Computed values

At the PBE0-D3(BJ)//ωB97X-D3(BJ) level, the gas-phase dissociative electron attachment e⁻ + BH2Me → BH2 + CH3⁻ (remark: not checked against measurements) shows a thermochemical onset at 0 K of 4.49 eV.

According to scalar-relativistic Hartree-Fock, an isolated pair of neutral Sc and Lu atoms (lowest electronic state found, head-on collision, by centre-of-mass energy) (remark: not checked against measurements) has a distance of closest approach at 1 eV of 2.361 Å, a distance of closest approach at 3 eV of 2.106 Å, a distance of closest approach at 10 eV of 1.712 Å, a distance of closest approach at 30 eV of 1.398 Å, a distance of closest approach at 100 eV of 1.082 Å and a distance of closest approach at 300 eV of 0.838 Å.

According to r2SCAN+rVV10//rev-vdW-DF2, the reaction Mo(PhEt)* → Mo* + PhEt* on Mo(110) (PhEt: ethylbenzene) (remark: this method puts whole depositions too far uphill) has a reaction energy with each species adsorbed separately of 0.02 eV.

According to PBEsol on HSE06 geometries, interstitial H next to interstitial H in h-BN in P63/mmc (at the measured lattice, charge -1, spin 1/2, about C2h symmetry, nucleus: N with 3 B at 1.43 to 1.50 Å, 2.14 Å from the atom with the most spin, mean of 2 alike) (remark: this charge is never the stable one) has an a_iso(¹⁴N) of -0.92 MHz, a nitrogen-14 anisotropic hyperfine parameter (A∥ − a)/2 of 0.80 MHz, a quadrupolar coupling constant CQ for nitrogen-14 of -0.35 MHz and an atomic spin population (Voronoi partitioning) of 0.011 electrons.

At the PBE0-D3(BJ) on r2SCAN+rVV10 geometries level, one H2O molecule in densified amorphous SiO2 (at one cell's lowest site, centred 2.06 Å from the nearest atom of the undisturbed glass, closest contact H to O 1.47 Å) (remark: not checked against measurements; the glass is a bond-switching model) shows an incorporation energy relative to the isolated gas species (negative if bound) of -0.35 eV.

At the optB88-vdW//rev-vdW-DF2 level, SiH₃Cl* → SiH₂Cl* + H* on O-precovered, Si-terminated tetragonal MoSi₂(112) (12.1 O/nm²) (cell cross-section 1.24 nm^2) (remark: not checked against measurements; the surface itself rearranges; the layer has a lower arrangement that the search missed; may include a further rebuilding of the surface) shows a reaction energy with each species adsorbed separately of -0.06 eV.

According to LAK on r2SCAN geometries, an O atom (bonded to 1 In and 3 Zn; 3.68 Å from the defect) at interstitial H (charge -1; as a hydroxyl; nearest metals Ga at 2.3 Å, Ga at 2.5 Å, Zn at 2.8 Å, In at 2.9 Å and In at 3.0 Å) in amorphous InGaZnO₄ (remark: such values missed their lab check; a learned potential made the glass; it may ionize in a larger cell; metals trap two of the electrons, and in HSE06 such forms are almost never as stable as charge +1; includes a lasting rearrangement of the glass) has a ¹⁷O quadrupolar coupling constant C_Q of 1.79 MHz.

At the r2SCAN+rVV10 level, a 5-atom copper cluster supported on β-Si₃N₄(101̄0) bearing 4.5 NH₂ and 4.5 NH per square nanometre (lowest-energy structure found, unreacted with the surface) (remark: this method missed its lab check; may include a change of the surface itself; an atom lies within the surface) shows a binding energy of one atom to the rest of the adsorbed cluster, relative to an isolated adatom (positive if bound) of 1.67 eV.

According to B2GP-PLYP-D3(BJ)//ωB97X-D3(BJ), the gas-phase dissociative ionization e⁻ + SiMeCl3 → SiMeCl2 + Cl⁺ + 2 e⁻ (remark: not checked against measurements) has a thermochemical onset at 0 K of 17.62 eV.

According to r2SCAN+rVV10//rev-vdW-DF2, Cl atom transfer from adsorbed AlBr₂Cl to the Al-terminated Al₃Ti(110) surface, leaving AlBr₂* (remark: this method puts whole depositions too far uphill) has a reaction energy with each species adsorbed separately of 0.16 eV.

According to scalar-relativistic CCSD(T), the isolated neutral Te–La diatomic system (lowest-energy state found, with respect to the isolated atoms) (remark: not checked against measurements; less sure, as one determinant describes the pair poorly) has an interatomic potential energy U(r) at r = 1.8 Å of 17.26 eV.

At the PBEsol on r2SCAN geometries level, Cu(Ti) in tetragonal TiAlN₂ in I4₁/amd (atomically ordered alloy) (remark: not checked against measurements) shows a Cu impurity formation energy, referenced to bulk Cu and bulk Ti of 4.52 eV.

At the ωB97M-V/SMD//B3LYP-D4 level, the aqueous oxidation of the Si-Si bond of SiH2(OH)-SiH2BH3⁻ (a cluster model of boron-doped silicon) by HO2⁻ (multistep oxidation in 1 M etchant with 3 extra explicit solvent waters) (remark: this method missed its lab check; continuum solvation is poor at so high a charge) shows a ΔEel(separated reactants → reactant complex) of -50.1 kJ mol⁻¹, an electronic energy of TS1 (Si–O bond formation) relative to the isolated reactants of -32.6 kJ mol⁻¹, an E_elec rel. to isolated reactants (INT, adduct) of -40.1 kJ mol⁻¹, an electronic energy of the second transition state relative to the separated reactants (Si-O forms, Si-Si breaks, O-O breaks and H transfer) of -12.5 kJ/mol and a ΔEel(separated reactants → product complex) of -599.6 kJ mol⁻¹.

According to DFT (r2SCAN), wurtzite AlN with Mg on 16.7% of the cation sites and Ta on 8.33% of the cation sites ((0001) film at +2% biaxial strain, one quasi-random Al36Mg8Ta4N48 cell, uniform polarization reversal through the layered hexagonal structure) (remark: the same calculation in r2SCAN+rVV10 missed its lab check; real films switch at far lower fields) has a forward intrinsic coercive field (maximum-slope estimate from the switching path) of 20.9 MV/cm and an Ec,int from the path's maximum slope, backward direction of 19.4 MV/cm.

According to RPBE//rev-vdW-DF2, the CHCCHCHC/Ru(101̄1) adsorption system (remark: the same calculation in rev-vdW-DF2 missed its lab check) has an E_form using CH₄ gas and H₂ gas as references of 5.61 eV.

According to DFT (r2SCAN), a near-interface hydrogen interstitial in Al₂O₃/4H-SiC(0001) (5.2 Å into the 4H-SiC from interface 1, the Si face, (0001), of 4H-SiC against Al2O3, bonded to 1 C + 1 Si at charge +1, bonded to 4 Si at charge -1) (remark: one site in one model; the same calculation in HSE06 missed its lab check) has an effective U for charge state 0 of -1.24 eV.

At the LC-ωPBE-D3(BJ)/SMD//B3LYP-D4 level, the aqueous-phase reaction of HF with Si(SiH₃)₂(OH)-SiH₃ (Si cluster model) that breaks the Si-Si bond (no further explicit waters, etchant at 1 mol/L, direct path with no adduct) (remark: this method missed its lab check; the change with temperature is unreliable) shows a decadic logarithm of the Eyring–Polanyi rate per bond in s⁻¹ at 80 °C with etchant at 1 mol dm⁻³ of -12.6.

According to PBEsol on HSE06 geometries, the V(Si)–V(C) pair in 4H-SiC in P6₃mc (4H polytype, charge 0, spin 1, on the hexagonal site of Si and the quasi-cubic site of C, about Cs symmetry, nucleus: C with 4 Si at 1.88 to 1.90 Å, 2.98 Å from the atom with the most spin) (remark: the ground state is unsure) has an A_iso(¹³C) of 7.32 MHz, an axial component b of the carbon-13 hyperfine tensor (A∥ = a + 2b) of 1.63 MHz and an atomic spin population (Voronoi partitioning) of 0.032 electrons.

At the DFT (r2SCAN) level, Sn on Ta's site in ferroelectric LiTaO3 in R3c shows a nearest-neighbour distance dNN of Sn (neighbour: O), charge +3 of 1.94 Å, a tin displacement from the lattice site in the +3 charge state of 0.31 Å, a nearest-neighbour distance dNN of Sn (neighbour: O), charge 0 of 2.00 Å, a tin displacement from the lattice site in the 0 charge state of 0.12 Å, a nearest-neighbour distance dNN of Sn (neighbour: O), charge -1 of 2.01 Å and a tin displacement from the lattice site in the -1 charge state of 0.03 Å.

At the r2SCAN+rVV10 level, HCl-covered AlN(101̄0) (3.2 HCl/nm², initially bare) (0.93 nm^2 surface supercell) shows a mean net atomic charge (Bader) of added Cl with 1 Al neighbours of -0.84 e and an average Cl–Al distance for added Cl with 1 bonded Al neighbours of 2.142 Å.

At the LAK on r2SCAN geometries level, an O atom (neighbours Zn at 1.88 Å (which has 4 O), Zn at 1.94 Å (4 O), Zn at 2.00 Å (4 O); 1.52 Å from the defect) at an O vacancy holding one H (charge -1; as H on metal; the missing O was bonded to 1 Ga and 2 Zn; nearest metals Zn at 1.6 Å, Zn at 1.9 Å, Ga at 2.0 Å, Zn at 2.9 Å and Ga at 3.3 Å) in amorphous mixed oxide of indium, gallium and zinc in the atomic proportions 1:1:2 (remark: such values missed their lab check; a learned potential made the glass; it may ionize in a larger cell; metals trap two of the electrons, and in HSE06 such forms are almost never as stable as charge +1) shows a ¹⁷O quadrupolar coupling constant C_Q of 4.89 MHz and an EFG asymmetry parameter η of 0.40.

At the HSE06 on r2SCAN geometries level, an O atom (neighbours In at 2.14 Å (which has 6 O), In at 2.15 Å (5 O), In at 2.20 Å (5 O), In at 2.53 Å (5 O); 2.52 Å from the defect) at an O vacancy (charge +1; the missing O was bonded to 3 In; nearest metals In at 2.0 Å, In at 2.0 Å, In at 2.2 Å, Ga at 3.5 Å and Zn at 3.7 Å) in amorphous mixed oxide of indium, gallium and zinc in the atomic proportions 3:1:2 (remark: not checked against measurements; a learned potential made the glass; this form is never the stable one in HSE06) shows an isotropic hyperfine interaction constant of the ¹⁷O nucleus of -81.6 MHz, a ¹⁷O hyperfine tensor eigenvalue closest to zero of -72.8 MHz, an intermediate-magnitude principal value of the ¹⁷O hyperfine tensor of -74.5 MHz and a ¹⁷O hyperfine tensor eigenvalue of greatest magnitude of -97.5 MHz.

At the ωB97M-V/C-PCM//B3LYP-D4 level, the H₃PO₄-assisted Si(NH₂)₃-NHSi(OH)₃ + H2O reaction (aqueous Si–N cleavage, silicon nitride cluster model) (3 extra explicit H2O, [etchant] = 1 M, associative alternative to the lowest pathway found) (remark: this method missed its lab check; ωB97M-V's Si-N barriers are far below those from measured etch rates) shows a Gibbs energy of activation at 25 °C taken as the largest increase from the reactants or any preceding minimum of 55.9 kJ mol⁻¹.

At the PBEsol ΔSCF on r2SCAN+rVV10 geometries level, an N atom (bonded to H and 2 C, and to Si of the surface) of intact adsorbed HNEt2 on clean Si(100)-p(2×2) surface with asymmetric dimers (surface coverage 0.85 nm⁻²) (remark: not checked against measurements) shows a core-level N 1s binding-energy shift (relative to N bonded to H and 2 C in gaseous HNEt2) of 1.48 eV.